Formula; Symmetry; Functional; Result
YIr2O6; P-31m, no. 162; r2SCAN meta-GGA; "principal EFG component V_zz at the Ir site 5.53 ×10²¹ V/m²; Ir quadrupolar asymmetry parameter η_Q 0.00; magnitude of the Ir quadrupole coupling constant 109 MHz; highest nuclear quadrupole resonance frequency of iridium 54.5 MHz"
Sr3NiIrO6; R-3c; r2SCAN+U; "principal EFG component V_zz at the Ir site -25.7 ×10²¹ V/m²; Ir quadrupolar asymmetry parameter η_Q 0.37; magnitude of the Ir quadrupole coupling constant 506 MHz; highest nuclear quadrupole resonance frequency of iridium 259 MHz"
ZrIrPdZn; I-4m2, no. 119; r2SCAN meta-GGA; "principal EFG component V_zz at the Ir site 2.89 ×10²¹ V/m²; Ir quadrupolar asymmetry parameter η_Q 0.00"
Ba2PtGa; P21/m; r2SCAN meta-GGA; "principal EFG component V_zz at the Pt site -24.4 ×10²¹ V/m²; Pt quadrupolar asymmetry parameter η_Q 0.28"
Y3AuC; Pnma, no. 62; r2SCAN meta-GGA; "principal EFG component V_zz at the Au site -33.4 ×10²¹ V/m²; Au quadrupolar asymmetry parameter η_Q 0.14; magnitude of the Au quadrupole coupling constant 442 MHz; highest nuclear quadrupole resonance frequency of gold 222 MHz"
FrPtSb; P21/c; r2SCAN+rVV10; "principal EFG component V_zz at the Pt site -21.7 ×10²¹ V/m²; Pt quadrupolar asymmetry parameter η_Q 0.57"
BaSr2Ga; P4/mmm; r2SCAN meta-GGA; "principal EFG component V_zz at the Sr site 0.53 ×10²¹ V/m²; Sr quadrupolar asymmetry parameter η_Q 0.00"
CrIrSe4; P2_1/c, no. 14; r2SCAN meta-GGA; "principal EFG component V_zz at the Ir site -5.15 ×10²¹ V/m²; Ir quadrupolar asymmetry parameter η_Q 0.53"
BaIr2GaAs; I4mm, no. 107; r2SCAN meta-GGA; "principal EFG component V_zz at the Ir site 8.53 ×10²¹ V/m²; Ir quadrupolar asymmetry parameter η_Q 0.12"
Sc4Pd5Au; C2/m, no. 12; r2SCAN meta-GGA; "principal EFG component V_zz at the Au site 23.0 ×10²¹ V/m²; Au quadrupolar asymmetry parameter η_Q 0.96; magnitude of the Au quadrupole coupling constant 304 MHz; highest nuclear quadrupole resonance frequency of gold 174 MHz"
Nb2RhAu; P4/mmm, no. 123; r2SCAN meta-GGA; "principal EFG component V_zz at the Nb site 0.38 ×10²¹ V/m²; Nb quadrupolar asymmetry parameter η_Q 0.24; magnitude of the Nb quadrupole coupling constant 2.97 MHz; highest nuclear quadrupole resonance frequency of niobium 0.492 MHz"
Sr4AuGa3; Pmm2, no. 25; r2SCAN meta-GGA; "principal EFG component V_zz at the Au site -22.9 ×10²¹ V/m²; Au quadrupolar asymmetry parameter η_Q 0.22; magnitude of the Au quadrupole coupling constant 303 MHz; highest nuclear quadrupole resonance frequency of gold 153 MHz"
Ba7EuIr2O12; R32, no. 155; r2SCAN meta-GGA; "principal EFG component V_zz at the Ir site 26.0 ×10²¹ V/m²; Ir quadrupolar asymmetry parameter η_Q 0.77; magnitude of the Ir quadrupole coupling constant 514 MHz; highest nuclear quadrupole resonance frequency of iridium 281 MHz"
Mg2Pt3Ga; R-3m; r2SCAN meta-GGA; "principal EFG component V_zz at the Pt site -30.5 ×10²¹ V/m²; Pt quadrupolar asymmetry parameter η_Q 0.89"
BaIr2Sn2; I4/mmm, no. 139; r2SCAN meta-GGA; "principal EFG component V_zz at the Ir site -4.14 ×10²¹ V/m²; Ir quadrupolar asymmetry parameter η_Q 0.00"
PtGe2; P21/c; r2SCAN meta-GGA; "principal EFG component V_zz at the Pt site 9.28 ×10²¹ V/m²; Pt quadrupolar asymmetry parameter η_Q 0.59"
AgIrSbO6; P-31c, no. 163; r2SCAN meta-GGA; "principal EFG component V_zz at the Ir site -4.97 ×10²¹ V/m²; Ir quadrupolar asymmetry parameter η_Q 0.54; magnitude of the Ir quadrupole coupling constant 98.1 MHz; highest nuclear quadrupole resonance frequency of iridium 51.4 MHz"
Hf2AuAl; Amm2, no. 38; r2SCAN meta-GGA; "principal EFG component V_zz at the Au site 37.5 ×10²¹ V/m²; Au quadrupolar asymmetry parameter η_Q 0.05; magnitude of the Au quadrupole coupling constant 496 MHz; highest nuclear quadrupole resonance frequency of gold 248 MHz"
MoRh6Pt2; C2/m; r2SCAN meta-GGA; "principal EFG component V_zz at the Pt site -2.22 ×10²¹ V/m²; Pt quadrupolar asymmetry parameter η_Q 0.14"
MnAlIrO6; P-31c, no. 163; r2SCAN+U; "principal EFG component V_zz at the Mn site 0.00 ×10²¹ V/m²; magnitude of the Al quadrupole coupling constant 0.289 MHz; highest nuclear quadrupole resonance frequency of aluminum 0.087 MHz; principal EFG component V_zz at the Ir site 14.8 ×10²¹ V/m²"
Mg4Pd5Au4; I4/m, no. 87; r2SCAN meta-GGA; "principal EFG component V_zz at the Au site 9.97 ×10²¹ V/m²; Au quadrupolar asymmetry parameter η_Q 0.63"
Ag3Au4Ge; I4/mmm; r2SCAN meta-GGA; "principal EFG component V_zz at the Au site -6.16 ×10²¹ V/m²; Au quadrupolar asymmetry parameter η_Q 0.93; magnitude of the Au quadrupole coupling constant 81.4 MHz; highest nuclear quadrupole resonance frequency of gold 46.2 MHz"
La5AuIn2; Pbam, no. 55; r2SCAN meta-GGA; "principal EFG component V_zz at the Au site -10.9 ×10²¹ V/m²; Au quadrupolar asymmetry parameter η_Q 0.74; magnitude of the Au quadrupole coupling constant 144 MHz; highest nuclear quadrupole resonance frequency of gold 78.2 MHz"
LaRuIr2Al4; R-3m, no. 166; r2SCAN meta-GGA; "principal EFG component V_zz at the Ir site -2.46 ×10²¹ V/m²; Ir quadrupolar asymmetry parameter η_Q 0.00; magnitude of the Ir quadrupole coupling constant 48.5 MHz; highest nuclear quadrupole resonance frequency of iridium 24.3 MHz"